Simulation summary

## monoclinic CoGePtSi (space group Pm, monoclinic)
PET-OMat-S (machine-learned potential) results
energy of formation: -0.44 eV/atom

## orthorhombic ordered In₀.₂₅Ga₀.₇₅Sb (space group Pmm2, orthorhombic)
MACE-MPA-0 (machine-learned potential) results
energy of formation: -0.15 eV/atom

## monoclinic ordered W₀.₇₅Mo₀.₂₅Te₁.₇₅Se₀.₂₅ (space group Pm, monoclinic)
optB86b-vdW results
remark: doubtful: it includes the strain energy of another functional's geometry
energy of formation: -0.14 eV/atom

## trigonal AsH₁₈Na₃P₂ (space group P-3m1, trigonal)
PET-OMat-S (machine-learned potential) results
energy of formation: 0.12 eV/atom

## hexagonal Al₂B₃GaN₃P₃ (space group P-62m, hexagonal)
LDA results
energy of formation: -0.46 eV/atom

## Ta2NbMoCo12 (space group Imm2)
GGA-PBE results
energy of formation: -0.18 eV/atom

## rhombohedral ordered Zn₀.₅Cd₀.₅SnO₃ (space group R3, rhombohedral)
GGA-PBEsol results
energy of formation: -1.54 eV/atom

## chalcopyrite copper gallium diselenide
GGA-PBEsol results
energy of formation: -0.46 eV/atom
experimental value: formation enthalpy -316.6 kJ/mol, or -0.8203 eV/atom

## TiTaAlC (space group P-3m1)
PET-OMat-S (machine-learned potential) results
energy of formation: -0.65 eV/atom

## MgCdIn4O8 (space group F-43m)
PBEsol+D3(BJ) results
energy of formation: -1.78 eV/atom

## orthorhombic O₄RuTi (space group Cmmm, orthorhombic)
GGA-PBEsol results
energy of formation: -2.04 eV/atom

## SrAg2O2 (space group I41/amd)
GGA-PBEsol results
energy of formation: -1.16 eV/atom